DFT results

| Compound | Symmetry | Case | Functional | Remark | Result |
|---|---|---|---|---|---|
| CuAu2Ag6Sn3 | No. 12 | - | rev-vdW-DF2 | - | density of states within about 0.4 eV of the Fermi level 0.303 states/eV per atom |
| 4Hb-tantalum disulfide | - | (0001) in-plane biaxial strain of -0.5% | r²SCAN+D3(BJ) | - | density of states within about 0.4 eV of the Fermi level 0.504 states/eV per atom; energy relative to the unstrained cell 0.776 meV/atom; mean in-plane stress, positive in tension -1.306 GPa |
| Ba2WAlO6 | No. 225 | - | WC | - | density of states within about 0.4 eV of the Fermi level 0.447 states/eV per atom |
| Ca2Fe3CoSi4 | No. 21 | - | DFT (r2SCAN) | doubtful | density of states within about 0.4 eV of the Fermi level 0.573 states/eV per atom; spin polarisation near the Fermi level -21.60 %; highest zone-centre vibration of the computed cell 374.9 cm⁻¹; largest spin moment on one atom 2.312 μB; energy of mixing from CaFe2Si2 and CaCo2Si2 in the I4/mmm structure 27.43 meV/atom |
| SrNbO2 | No. 166 | - | hybrid DFT (HSE06) | doubtful: a missing or small moment may come from starting with too little spin, or none | density of states within about 0.4 eV of the Fermi level 0.303 states/eV per atom; highest zone-centre vibration of the computed cell 472.8 cm⁻¹ |
| Ta4Nb7Mo | No. 139 | - | DFT (r2SCAN) | - | density of states within about 0.4 eV of the Fermi level 1.236 states/eV per atom |
| TiMo3S2Se6 | No. 156 | (0001) in-plane biaxial strain of -1.5% | rVV10 | - | density of states within about 0.4 eV of the Fermi level 0.186 states/eV per atom; energy relative to the unstrained cell 5.912 meV/atom; mean in-plane stress, positive in tension -3.035 GPa |
| Co4In3Ge | Pmmm | - | HSEsol | - | density of states within about 0.4 eV of the Fermi level 0.248 states/eV per atom; spin polarisation near the Fermi level -25.52 %; largest spin moment on one atom 1.558 μB |
| Ga2Al2Sb3P7 | No. 44 | - | DFT (r2SCAN) | - | density of states within about 0.4 eV of the Fermi level 0.242 states/eV per atom |
| Pd6In3Ti2Ga | No. 65 | - | DFT (r2SCAN) | - | density of states within about 0.4 eV of the Fermi level 0.458 states/eV per atom |
| HfTiWCu | No. 44 | - | SOGGA | - | density of states within about 0.4 eV of the Fermi level 0.732 states/eV per atom |
| La2Pt4Zn3Ag | No. 21 | - | r²SCAN+D3(BJ) | - | density of states within about 0.4 eV of the Fermi level 0.407 states/eV per atom; energy of mixing from LaPt2Zn2 and LaPt2Ag2 in the I4/mmm structure 8.108 meV/atom |